Computed values

monoclinic hafnium oxide (space group #14), hafnium vacancy neighboring a tungsten-on-hafnium substitution, total magnetization (μB): 1 for q = -1, 0 for q = -2 by r²SCAN + one-dimensional multiphonon theory with HSE06 coupling (remark: one charge is never the lowest (negative U); the host also self-traps holes; from an extrapolated curve; near or past the s-wave limit, so it only shows fast capture; such values missed their lab check badly, and real capture can be far faster) → direct MPE hole capture cross section at 300 K (initial charge -2) 1.5e-13 cm²
a single Ni adatom at an A step (with a square microfacet) of Ir(111) by DFT (PBEsol) (remark: functionals disagree on its spin) → step attachment energy at the ascending step edge, relative to the terrace (negative if bound to the step) -1.163 eV
amorphous Si3N4 with NH2 and NH surface densities of 4.3 and 4.3 nm⁻², etch step (*N)2(*NH)Si(NH2) + HF(g) + H2O(g) → (*N)2(*NH)SiF + H2O(g) + NH3(g) (HF replacing NH2, with H2O as the proton's relay), Si center with Si-N distances of 1.71, 1.71, 1.81 and 1.85 Å before reaction, 1.71 Å bond cleaved, 1.16 nm² simulation cell by r²SCAN+rVV10 (remark: not checked against measurements; one patch of a glass that a learned potential made; one site of one small amorphous model; the surface is metastable, as it has a lower form) → coadsorption energy E_coads of both reactant molecules (negative = bound) -1.74 eV
pristine surface of amorphous Al2O3, C atom (bonded to 3 H and Si; one of 3 alike) of intact adsorbed SiMe3Cl, θ = 0.90 nm⁻² by PBEsol ΔSCF on r²SCAN+rVV10 geometries (remark: not checked against measurements; one small patch, and a learned potential made the glass; at best metastable, as a reacted form is lower) → ΔEB(C 1s) relative to C bound to one Si and 3 H in gaseous (CH3)3SiCl 0.12 eV